DFT results

| Crystal | Symmetry | Case | Functional | Remark | Change in unrelaxed cleavage energy per Pb atom with respect to the pristine crystal [eV] | Rigid-block cohesive strength estimated at the separation of maximum traction in r2SCAN [GPa] | Relative change in maximum cleavage stress with respect to the pristine crystal, estimated at the separation where the r²SCAN traction peaks [%] |
|---|---|---|---|---|---|---|---|
| cubic molybdenum (Mo) | Im-3m, cubic | cleavage through a sheet of Pb on Mo sites in the (100) plane, lead sheet concentration 2.52/nm², equivalent to 1 in every 4 primitive planar cells, neutral supercell, split at an interlayer distance of 1.58 Å | r2SCAN+rVV10 on r2SCAN geometries | not checked against measurements; r2SCAN probably overstates the clean faces' magnetism | -3.69 | 36.5 | -18.1 |